DFT results

When LuAgSn(11-21) surface (P-62m, hexagonal) (outermost layer 2 Sn, subsurface 2 Lu and, on the other side, outermost layer AgSn, subsurface Lu) is calculated with r²SCAN, the mean surface energy is 1.10 J/m² and the mean tensile surface stress averaged over directions is 0.8 N/m. When Sr2Ni4InSb3(001) surface (P-4m2, tetragonal) (outermost layer half a plane of Sr, subsurface Sb and, on the other side, outermost layer half a plane of Sr, subsurface Ni) is calculated with r²SCAN, the mean surface energy is 1.11 J/m² and the mean tensile surface stress averaged over directions is -0.1 N/m. We ran r²SCAN on the (10-11) surface of VCo2Ni (R-3m) (ending in 2 Co over VCo and, on the other side, ending in 2 Ni over 2 Co) and found that its mean surface energy is 2.77 J/m² and its mean tensile surface stress averaged over directions is 1.6 N/m. When LaMn4Al8(101) surface (I4/mmm, tetragonal) (outermost layer half a plane of Al, subsurface Al and Mn2Al2 and, on the other side, outermost layer half a plane of Al, subsurface LaMn2Al2) is calculated with r²SCAN, the mean surface energy is 1.47 J/m² and the mean tensile surface stress averaged over directions is 0.3 N/m. We ran r2SCAN+rVV10 on TlBi2(10-10) surface (P6/mmm, hexagonal) (outermost layer Tl, subsurface Bi and, on the other side, outermost layer Bi, subsurface Bi) and found that its mean surface energy is 0.47 J/m² and its mean tensile surface stress averaged over directions is 0.0 N/m. We ran r²SCAN on UPdGa(10-10) surface (P-62m, hexagonal) (outermost layer half a plane of Ga, subsurface Pd and, on the other side, outermost layer half a plane of Ga, subsurface UPdGa) and found that its mean surface energy is 1.38 J/m² and its mean tensile surface stress averaged over directions is 0.7 N/m. We ran r²SCAN on Zr3SiO8(001) surface (I-42m, tetragonal) (outermost layer 2 O, subsurface ZrSi and, on the other side, outermost layer 2 O, subsurface 2 Zr) and found that its mean surface energy is 1.39 J/m², its filled surface states above valence top is 0.29 eV and its mean tensile surface stress averaged over directions is 3.4 N/m. We ran r²SCAN on Ba2Nb5O9(101) surface (P4/mmm, tetragonal) (outermost layer half a plane of Nb2O2, subsurface half a plane of O and BaNbO and, on the other side, outermost layer half a plane of O, subsurface half a plane of Nb2O2, 2 O and BaNbO) and found that its mean surface energy is 1.67 J/m² and its mean tensile surface stress averaged over directions is 1.6 N/m. We ran r²SCAN on the (111) surface of SrPdSi (P213) (ending in half a plane of Sr over Pd and, on the other side, ending in half a plane of Sr over Si) and found that its mean surface energy is 1.17 J/m² and its mean tensile surface stress averaged over directions is 0.2 N/m. When YNiCu4(10-11) surface (P-6m2, hexagonal) (outermost layer YCu2, subsurface Ni and, on the other side, outermost layer Cu, subsurface Cu and Ni) is calculated with r²SCAN, the mean surface energy is 1.73 J/m² and the mean tensile surface stress averaged over directions is 1.5 N/m. We ran r²SCAN on the (110) surface of BaMg4Sn2 (P42/mnm) (ending in Ba2Sn2 over 2 Mg and, on the other side, ending in 2 Mg over Mg2Sn) and found that its mean surface energy is 0.67 J/m² and its mean tensile surface stress averaged over directions is 0.3 N/m. When the (101) surface of SrCu2Ge2 (I4/mmm) (ending in Sr over Cu and, on the other side, ending in Cu over Ge) is calculated with r²SCAN, the mean surface energy is 1.13 J/m² and the mean tensile surface stress averaged over directions is 0.7 N/m. We ran r2SCAN+rVV10 on inverse perovskite La3InO(110) surface (outermost layer LaInO, subsurface 2 La and, on the other side, outermost layer 2 La, subsurface LaInO) and found that its mean surface energy is 1.29 J/m² and its mean tensile surface stress averaged over directions is 1.2 N/m. We ran r²SCAN on Ni3Sn(PO4)4(10-1) surface (Pm, monoclinic) (outermost layer half a plane of O, subsurface 2 O and O and, on the other side, outermost layer half a plane of O, subsurface NiO) and found that its mean surface energy is 0.85 J/m², its filled surface states above valence top is 0.22 eV and its mean tensile surface stress averaged over directions is -1.5 N/m. When the (001) surface of LaPtGa2Al (Imm2) (ending in half a plane of La over Ga and, on the other side, ending in half a plane of La over Pt) is calculated with r²SCAN, the mean surface energy is 1.60 J/m² and the mean tensile surface stress averaged over directions is 0.5 N/m. We ran r²SCAN on Sc5TaC4(001) surface (C2/m, monoclinic) (outermost layer Sc, subsurface Sc and C and, on the other side, outermost layer Sc, subsurface C) and found that its mean surface energy is 1.69 J/m² and its mean tensile surface stress averaged over directions is -0.2 N/m. When Ti2GeN(10-11) surface (P63/mmc, hexagonal) (outermost layer Ge, subsurface Ti and N and, on the other side, outermost layer Ti, subsurface N) is calculated with r²SCAN, the mean surface energy is 1.71 J/m² and the mean tensile surface stress averaged over directions is 2.8 N/m. We ran r²SCAN on Co21Ga2B6(111) surface (Fm-3m, cubic) (outermost layer Co, subsurface 7 Co and, on the other side, outermost layer Ga, subsurface 3 B) and found that its mean surface energy is 2.29 J/m² and its mean tensile surface stress averaged over directions is 2.9 N/m. When the (100) surface of Sr11In3Ga4 (Fm-3m) (ending in 4 Sr over 4 Sr and 4 Ga and, on the other side, ending in Sr6In4 over 4 Sr) is calculated with r²SCAN, the mean surface energy is 0.53 J/m² and the mean tensile surface stress averaged over directions is 0.5 N/m. When the (10-11) surface of LaTaGe3 (P63/mmc) (ending in half a plane of Ge over Ta and, on the other side, ending in half a plane of Ge over Ge) is calculated with r²SCAN, the mean surface energy is 1.31 J/m² and the mean tensile surface stress averaged over directions is 1.4 N/m. When Er2Fe2Si2C(100) surface (C2/m, monoclinic) (outermost layer Er, subsurface C and, on the other side, outermost layer Si, subsurface Fe) is calculated with r²SCAN, the mean surface energy is 2.08 J/m² and the mean tensile surface stress averaged over directions is 0.6 N/m. When Ti2AlC MAX phase(0001) surface (P63/mmc, hexagonal) (outermost layer Al, subsurface Ti and, on the other side, outermost layer Ti, subsurface C) is calculated with r²SCAN, the mean surface energy is 2.16 J/m² and the mean tensile surface stress averaged over directions is 2.0 N/m. We ran r²SCAN on Y4Ni3Cu(001) surface (Pmm2, orthorhombic) (outermost layer Y, subsurface Ni, Ni, Y and Y and, on the other side, outermost layer Y, subsurface Ni) and found that its mean surface energy is 0.99 J/m² and its mean tensile surface stress averaged over directions is 1.5 N/m. When DyB2C2(001) surface (P4/mbm, tetragonal) (outermost layer Dy, subsurface B2C2 and, on the other side, outermost layer B2C2, subsurface Dy) is calculated with r²SCAN, the mean surface energy is 1.86 J/m² and the mean tensile surface stress averaged over directions is 1.7 N/m.